amorphous InGaZnO4 of low density (5.53 g/cm³), Zn atom (bonded to 4 O; 3.14 Å from the defect) at an O vacancy (charge 0; the missing O was bonded to 1 Ga and 2 Zn; nearest metals Ga at 1.4 Å, Zn at 1.8 Å, Ga at 2.9 Å, Zn at 3.1 Å and Ga at 3.8 Å)
functional: LAK on r²SCAN geometries
remark: such values missed their lab check; a learned potential made the glass
C_Q(⁶⁷Zn): 35.4 MHz